Simulation summary

Compound & Case & Functional & Remark & Result \\
\hline
amorphous In-Zn oxide (In:Zn = 1:2) & In atom (bonded to 4 O and 1 H; to 6 O without the defect; 1.77 Å from the defect) at an O vacancy holding one H (charge -1; as H on metal; the missing O was bonded to 3 In and 2 Zn; nearest metals In at 1.8 Å, Zn at 2.1 Å, In at 2.3 Å, In at 2.8 Å and Zn at 2.9 Å) & DFT-r2SCAN & such values missed their lab check, which had only other elements; a learned potential made the glass; it may ionize in a larger cell; metals trap two of the electrons, and in HSE06 such forms are almost never as stable as charge +1 & quadrupole coupling C_Q of ¹¹⁵In -390 MHz; field-gradient asymmetry η 0.84 \\
amorphous InGaZnO4 of low density (5.24 g/cm³) & In atom (bonded to 6 O; 3.45 Å from the defect) at an O vacancy with one H 2.5 Å away (charge -1; as H on metal; the missing O was bonded to 2 In and 2 Zn; the metals nearest to the vacant site are In at 1.7 Å, Zn at 1.8 Å, In at 2.1 Å, Zn at 2.3 Å and Ga at 3.4 Å) & HSE06 on r2SCAN geometries & such values missed their lab check, which had only other elements; a learned potential made the glass; it may ionize in a larger cell; metals trap two of the electrons, and in HSE06 such forms are almost never as stable as charge +1; the sign means little, as η is near 1 & quadrupole coupling C_Q of ¹¹⁵In 106 MHz \\
amorphous In-Ga-Zn oxide (In:Ga:Zn = 4:1:1) & In atom (bonded to 5 O; 2.64 Å from the defect) at an O vacancy holding two H (charge +2; as one H on metal and a hydroxyl; the missing O was bonded to 3 In; nearest metals In at 2.1 Å, In at 2.1 Å, In at 2.2 Å, In at 3.0 Å and In at 3.5 Å) & LAK on r2SCAN geometries & such values missed their lab check, which had only other elements; a learned potential made the glass; the structure isn't a minimum in HSE06 & quadrupole coupling C_Q of ¹¹⁵In 236 MHz \\
amorphous phase of In-Ga-Zn-O with 1:2:1 cation stoichiometry & In atom (bonded to 6 O at 2.10 to 2.39 Å), undefected host, quenched structure no. 8 & LAK on r2SCAN geometries & such values missed their lab check, which had only other elements; a learned potential made the glass & quadrupole coupling C_Q of ¹¹⁵In -116 MHz \\
amorphous phase of In-Ga-Zn-O with 2:1:1 cation stoichiometry & In atom (bonded to 6 O; 3.44 Å from the defect) at an O vacancy with one H 3.7 Å away (charge -1; as H on metal; the missing O was bonded to 1 In, 1 Ga and 1 Zn; the metals nearest to the vacant site are In at 2.2 Å, In at 2.6 Å, Ga at 3.3 Å, Zn at 3.6 Å and Ga at 3.8 Å) & DFT-r2SCAN & such values missed their lab check, which had only other elements; a learned potential made the glass; it may ionize in a larger cell; metals trap two of the electrons, and in HSE06 such forms are almost never as stable as charge +1; includes a lasting rearrangement of the glass & quadrupole coupling C_Q of ¹¹⁵In -137 MHz; field-gradient asymmetry η 0.46 \\
amorphous indium gallium oxide with an atomic In:Ga ratio of 3:1 & In atom (bonded to 5 O; 3.48 Å from the defect) at interstitial H (charge -1; as a hydroxyl; nearest metals In at 2.4 Å, In at 2.6 Å, In at 2.8 Å, In at 2.8 Å and In at 3.5 Å) & DFT-r2SCAN & such values missed their lab check, which had only other elements; a learned potential made the glass; it may ionize in a larger cell; metals trap two of the electrons, and in HSE06 such forms are almost never as stable as charge +1; includes a lasting rearrangement of the glass & quadrupole coupling C_Q of ¹¹⁵In 235 MHz; field-gradient asymmetry η 0.89 \\
amorphous indium zinc oxide with an atomic In:Zn ratio of 5:1 & In atom (bonded to 6 O at 2.04 to 2.49 Å), undefected host, quenched structure no. 7 & LAK on r2SCAN geometries & such values missed their lab check, which had only other elements; a learned potential made the glass & quadrupole coupling C_Q of ¹¹⁵In -290 MHz \\
amorphous phase of In-Ga-Zn-O with 2:1:2 cation stoichiometry & In atom (bonded to 5 O at 2.05 to 2.29 Å), undefected host, quenched structure no. 5 & LAK on r2SCAN geometries & such values missed their lab check, which had only other elements; a learned potential made the glass & quadrupole coupling C_Q of ¹¹⁵In 222 MHz \\
amorphous indium zinc oxide with an atomic In:Zn ratio of 1:1 & In atom (bonded to 5 O; 2.95 Å from the defect) at interstitial H (charge +1; as a hydroxyl; nearest metals Zn at 2.3 Å, Zn at 2.3 Å, Zn at 2.6 Å, Zn at 2.9 Å and In at 3.0 Å) & LAK on r2SCAN geometries & such values missed their lab check, which had only other elements; a learned potential made the glass; the sign means little, as η is near 1 & quadrupole coupling C_Q of ¹¹⁵In 179 MHz \\
amorphous indium gallium oxide with an atomic In:Ga ratio of 1:5 & In atom (bonded to 6 O; 3.34 Å from the defect) at interstitial H (charge -1; as H on metal; nearest metals Ga at 1.6 Å, In at 2.0 Å, In at 3.3 Å, Ga at 3.4 Å and Ga at 3.5 Å) & HSE06 on r2SCAN geometries & such values missed their lab check, which had only other elements; a learned potential made the glass; usually not the lowest form at this charge & quadrupole coupling C_Q of ¹¹⁵In -146 MHz \\
amorphous phase of In-Ga-Zn-O with 3:2:1 cation stoichiometry & In atom (bonded to 6 O at 2.10 to 2.26 Å), undefected host, quenched structure no. 7 & LAK on r2SCAN geometries & such values missed their lab check, which had only other elements; a learned potential made the glass & quadrupole coupling C_Q of ¹¹⁵In 166 MHz \\
amorphous In-Ga-Zn oxide (In:Ga:Zn = 3:1:1) & In atom (bonded to 5 O and 1 H; to 5 O without the defect; 2.26 Å from the defect) at interstitial H (charge -1; as H on metal; nearest metals Zn at 1.6 Å, In at 2.3 Å, In at 2.6 Å, Zn at 3.7 Å and Ga at 3.7 Å) & HSE06 on r2SCAN geometries & such values missed their lab check, which had only other elements; a learned potential made the glass; usually not the lowest form at this charge; includes a lasting rearrangement of the glass & quadrupole coupling C_Q of ¹¹⁵In -321 MHz \\
amorphous phase of In-Ga-Zn-O with 2:3:1 cation stoichiometry & In atom (bonded to 5 O; to 6 O without the defect; 2.51 Å from the defect) at an O vacancy (charge 0; the missing O was bonded to 2 In and 1 Ga; nearest metals Ga at 1.5 Å, In at 1.7 Å, In at 2.5 Å, Ga at 2.8 Å and Zn at 3.1 Å) & HSE06 on r2SCAN geometries & such values missed their lab check, which had only other elements; a learned potential made the glass & quadrupole coupling C_Q of ¹¹⁵In 217 MHz \\
amorphous In-Zn oxide (In:Zn = 1:5) & In atom (bonded to 5 O; to 4 O without the defect; 3.64 Å from the defect) at an O vacancy holding two H (charge +2; as one H on metal and a hydroxyl; the missing O was bonded to 2 In and 2 Zn; nearest metals Zn at 1.8 Å, In at 2.4 Å, In at 2.4 Å, Zn at 2.8 Å and Zn at 3.6 Å) & DFT-r2SCAN & such values missed their lab check, which had only other elements; a learned potential made the glass & quadrupole coupling C_Q of ¹¹⁵In -231 MHz; field-gradient asymmetry η 0.18 \\
amorphous In-Ga-Zn oxide (In:Ga:Zn = 1:1:2) & In atom (bonded to 6 O; 2.94 Å from the defect) at interstitial H (charge -1; as a hydroxyl; nearest metals Zn at 2.4 Å, Zn at 2.4 Å, Zn at 2.5 Å, Zn at 2.8 Å and In at 2.9 Å) & DFT-r2SCAN & such values missed their lab check, which had only other elements; a learned potential made the glass; it may ionize in a larger cell; metals trap two of the electrons, and in HSE06 such forms are almost never as stable as charge +1; includes a lasting rearrangement of the glass & quadrupole coupling C_Q of ¹¹⁵In -252 MHz; field-gradient asymmetry η 0.65 \\
amorphous In-Zn oxide (In:Zn = 2:1) & In atom (bonded to 6 O; 3.57 Å from the defect) at interstitial H (charge -1; as H on metal; nearest metals In at 1.9 Å, In at 2.0 Å, Zn at 2.5 Å, Zn at 2.8 Å and In at 3.0 Å) & DFT-r2SCAN & such values missed their lab check, which had only other elements; a learned potential made the glass; usually not the lowest form at this charge & quadrupole coupling C_Q of ¹¹⁵In 158 MHz; field-gradient asymmetry η 0.64 \\
amorphous phase of In-Ga-Zn-O with 2:1:3 cation stoichiometry & In atom (bonded to 6 O at 2.03 to 2.37 Å), undefected host, quenched structure no. 4 & LAK on r2SCAN geometries & such values missed their lab check, which had only other elements; a learned potential made the glass; the sign means little, as η is near 1 & quadrupole coupling C_Q of ¹¹⁵In -338 MHz \\
amorphous indium gallium oxide with an atomic In:Ga ratio of 1:1 & In atom (bonded to 5 O; 3.40 Å from the defect) at an O vacancy (charge +2; the missing O was bonded to 2 In and 1 Ga; nearest metals In at 2.3 Å, In at 2.4 Å, Ga at 3.3 Å, In at 3.4 Å and In at 3.6 Å) & DFT-r2SCAN & such values missed their lab check, which had only other elements; a learned potential made the glass & quadrupole coupling C_Q of ¹¹⁵In 91 MHz; field-gradient asymmetry η 0.52 \\
amorphous phase of In-Ga-Zn-O with 1:3:6 cation stoichiometry & In atom (bonded to 5 O; 3.01 Å from the defect) at an O vacancy (charge 0; the missing O was bonded to 3 In and 1 Zn; nearest metals In at 2.0 Å, Zn at 2.4 Å, In at 2.5 Å, In at 2.5 Å and In at 3.0 Å) & HSE06 on r2SCAN geometries & such values missed their lab check, which had only other elements; a learned potential made the glass; it may ionize in a larger cell & quadrupole coupling C_Q of ¹¹⁵In -194 MHz \\
a-In2O3 & In atom (bonded to 6 O at 2.03 to 2.60 Å), undefected host, quenched structure no. 5 & r2SCAN with semicore states & such values missed their lab check, which had only other elements; a learned potential made the glass & quadrupole coupling C_Q of ¹¹⁵In -365 MHz \\
amorphous In-Ga-Zn oxide (In:Ga:Zn = 1:4:1) & In atom (bonded to 6 O; 3.63 Å from the defect) at an O vacancy (charge 0; the missing O was bonded to 3 In and 1 Ga; nearest metals Ga at 1.6 Å, In at 1.8 Å, In at 2.6 Å, In at 2.7 Å and Ga at 3.2 Å) & LAK on r2SCAN geometries & such values missed their lab check, which had only other elements; a learned potential made the glass & quadrupole coupling C_Q of ¹¹⁵In -181 MHz \\
amorphous indium gallium oxide with an atomic In:Ga ratio of 2:1 & In atom (bonded to 5 O; 3.60 Å from the defect) at interstitial H (charge -1; as a hydroxyl; nearest metals In at 2.8 Å, In at 2.8 Å, In at 3.0 Å, In at 3.0 Å and In at 3.2 Å) & LAK on r2SCAN geometries & such values missed their lab check, which had only other elements; a learned potential made the glass; metals trap two of the electrons, and in HSE06 such forms are almost never as stable as charge +1; includes a lasting rearrangement of the glass & quadrupole coupling C_Q of ¹¹⁵In 143 MHz \\
amorphous phase of In-Ga-Zn-O with 5:1:6 cation stoichiometry & In atom (bonded to 6 O at 2.11 to 2.34 Å), undefected host, quenched structure no. 6 & r2SCAN with semicore states & such values missed their lab check, which had only other elements; a learned potential made the glass & quadrupole coupling C_Q of ¹¹⁵In -137 MHz \\
amorphous phase of In-Ga-Zn-O with 10:1:1 cation stoichiometry & In atom (bonded to 6 O at 2.09 to 2.40 Å) (the lower in coupling of 2 such), undefected host, quenched structure no. 6 & LAK on r2SCAN geometries & such values missed their lab check, which had only other elements; a learned potential made the glass & quadrupole coupling C_Q of ¹¹⁵In -142 MHz \\
amorphous phase of In-Ga-Zn-O with 3:1:2 cation stoichiometry & In atom (bonded to 6 O; 3.62 Å from the defect) (the lower in coupling of 2 such) at interstitial H (charge -1; as H on metal; nearest metals Ga at 1.7 Å, In at 1.9 Å, In at 2.3 Å, Zn at 3.2 Å and Ga at 3.5 Å) & DFT-r2SCAN & such values missed their lab check, which had only other elements; a learned potential made the glass; usually not the lowest form at this charge & quadrupole coupling C_Q of ¹¹⁵In -286 MHz; field-gradient asymmetry η 0.24 \\
amorphous phase of In-Ga-Zn-O with 1:1:4 cation stoichiometry & In atom (with a share of the trapped electrons; neighbours O at 2.07, 2.11 and 2.19 Å; nearest metal In at 2.75 Å; 4.09 Å from the defect) at interstitial H (charge -1; as a hydroxyl; nearest metals Zn at 2.5 Å, In at 2.6 Å, Zn at 2.9 Å, In at 2.9 Å and Zn at 3.4 Å) & HSE06 on r2SCAN geometries & such values missed their lab check, which had only other elements; a learned potential made the glass; metals trap two of the electrons, and in HSE06 such forms are almost never as stable as charge +1; includes a lasting rearrangement of the glass & quadrupole coupling C_Q of ¹¹⁵In 256 MHz; field-gradient asymmetry η 0.80 \\